DFT results

## reduced-density amorphous InGaZnO4 (ρ = 5.53 g cm⁻³), O atom (bonded to 1 In and 2 Ga; 3.68 Å from the defect) at interstitial H (charge -1; as H on metal; nearest metals Ga at 1.5 Å, Ga at 2.5 Å, Zn at 2.8 Å, Ga at 3.3 Å and Ga at 3.4 Å)
HSE06 on r2SCAN geometries results
remark: such values missed their lab check; a learned potential made the glass; usually not the lowest form at this charge; includes a lasting rearrangement of the glass
¹⁷O quadrupolar coupling constant C_Q: 5.74 MHz

## amorphous In-Ga-Zn oxide (In:Ga:Zn = 2:1:2), O atom (bonded to 3 In and 1 Zn; 3.91 Å from the defect) at interstitial H (charge +1; as a hydroxyl; nearest metals In at 2.5 Å, Ga at 2.7 Å, In at 2.7 Å, In at 2.9 Å and Ga at 2.9 Å)
LAK on r2SCAN geometries results
remark: such values missed their lab check; a learned potential made the glass
¹⁷O quadrupolar coupling constant C_Q: 3.47 MHz

## In-Ga-Zn oxide (amorphous, 2:1:1 metal atomic ratio), O atom (bonded to 2 In and 1 Ga at 1.83 to 2.16 Å) (the higher in coupling of 2 such), quenched sample no. 5, free of defects
LAK on r2SCAN geometries results
remark: such values missed their lab check; a learned potential made the glass
¹⁷O quadrupolar coupling constant C_Q: 5.05 MHz

## In-Ga-Zn oxide (amorphous, 4:1:1 metal atomic ratio), O atom (bonded to 2 In and 2 Zn; 2.26 Å from the defect) at interstitial H (charge -1; as a hydroxyl; nearest metals Ga at 2.5 Å, Zn at 2.7 Å, In at 2.7 Å, Zn at 3.1 Å and In at 3.2 Å)
LAK on r2SCAN geometries results
remark: such values missed their lab check; a learned potential made the glass; it may ionize in a larger cell; metals trap two of the electrons, and in HSE06 such forms are almost never as stable as charge +1
¹⁷O quadrupolar coupling constant C_Q: -1.59 MHz

## In-Ga-Zn oxide (amorphous, 4:2:3 metal atomic ratio), O atom (bonded to 3 In and 1 Ga; to 2 In and 1 Ga without the defect; 2.85 Å from the defect) at an O vacancy (charge 0; the missing O was bonded to 1 In, 1 Ga and 1 Zn; nearest metals In at 1.4 Å, Zn at 1.9 Å, Zn at 2.7 Å, Ga at 3.1 Å and In at 3.4 Å)
DFT (r2SCAN) results
remark: such values missed their lab check; a learned potential made the glass
¹⁷O quadrupolar coupling constant C_Q: -2.88 MHz
electric field gradient asymmetry parameter: 0.15

## amorphous In-Ga-Zn oxide (In:Ga:Zn = 1:3:2), O atom (bonded to 1 In, 1 Ga and 1 Zn at 1.84 to 2.09 Å), defect-free, quenched sample 4
r2SCAN with semicore states results
remark: such values missed their lab check; a learned potential made the glass
¹⁷O quadrupolar coupling constant C_Q: 4.94 MHz

## non-crystalline Ga-Zn oxide of metal composition Ga:Zn = 1:1, O atom (bonded to 2 Ga and 1 Zn; 2.73 Å from the defect) at interstitial H (charge -1; as H on metal; nearest metals Zn at 1.7 Å, Zn at 1.8 Å, Ga at 2.5 Å, Zn at 3.1 Å and Ga at 3.3 Å)
LAK on r2SCAN geometries results
remark: such values missed their lab check; a learned potential made the glass; usually not the lowest form at this charge
¹⁷O quadrupolar coupling constant C_Q: 5.63 MHz

## In-Ga-Zn oxide (amorphous, 2:1:3 metal atomic ratio), O atom (bonded to 2 In and 2 Zn; 3.03 Å from the defect) at interstitial H (charge -1; as H on metal; nearest metals In at 1.8 Å, In at 2.5 Å, In at 2.9 Å, In at 3.2 Å and Zn at 3.3 Å)
HSE06 on r2SCAN geometries results
remark: such values missed their lab check; a learned potential made the glass; usually not the lowest form at this charge
¹⁷O quadrupolar coupling constant C_Q: 2.09 MHz